Computed values

HSEsol+SOC run on BaAg3In, (100) film, about 8 Å thick, with Cu for the outermost Ag finished: computed band gap = 0.00 eV
vdW-DF2 run on Ti3Ni2Si3 (space group Cmcm), neutral Ni vacancy, 48-atom cell, from the pure elements (remark: doubtful: it includes the strain energy of another functional's geometry) finished: formation energy = 1.07 eV
r²SCAN run on TaHfGe (space group P4/nmm, tetragonal) finished: formation energy = -0.61 eV per atom
r²SCAN run on ordered Cd0.5Zn0.5Te (space group R3m, rhombohedral), Cu-on-Zn substitution, substitution level 1/7 finished: lattice constant a = 4.446 Å, lattice constant c = 22.05 Å, mean distance from the doped site to its 4 nearest neighbours = 2.610 Å, change in volume per atom = -1.162 %
r²SCAN run on BiLa6Sb3Te2 (space group P-1, triclinic), K-on-La substitution (next to 1 Bi, 3 Sb and 2 Te), substitution level 1/18 finished: substitution energy = 1.52 eV
r²SCAN run on Sc2Ni2BiSb (space group R3m), Pt substituting for Ni (next to 1 Bi, 3 Sb and 4 Sc), 1 in 8 finished: lattice constant a = 4.373 Å, lattice constant c = 21.47 Å, mean distance from the doped site to its 8 nearest neighbours = 2.731 Å, change in volume per atom = 1.901 %
GGA-PBEsol run on Al2CuSe3I (space group Cm, monoclinic) (remark: doubtful) finished: hole mass (harmonic mean over directions) = 0.903 m_e
GAM run on ZnFr2F4 (space group I4/mmm, tetragonal), O-on-F substitution (next to 1 Zn), substitution level 1/20 (remark: doubtful: it includes the strain energy of another functional's geometry) finished: substitution energy = 4.26 eV
GGA-PBEsol run on ordered RaI0.5Br3.5 (space group P1, triclinic) (remark: doubtful) finished: hole mass (harmonic mean over directions) = 1.443 m_e
MS-B86bl run on GaGe2Bi, (110) thin film, approximately 8 Å thick, with Sb on the outermost Bi sites finished: density of states within about 0.2 eV of the Fermi level = 0.195 states/eV per atom
r²SCAN run on Cu6Ni6La (space group C2/m, monoclinic), Au-on-Ni substitution (12-fold site), substitution level 1/12 finished: density of states within about 0.4 eV of the Fermi level = 0.729 states/eV per atom
HSE run on MnLiF4(010) surface (space group P21/c, monoclinic), 11.6 Å slab finished: net magnetic moment = 0.67 μB per atom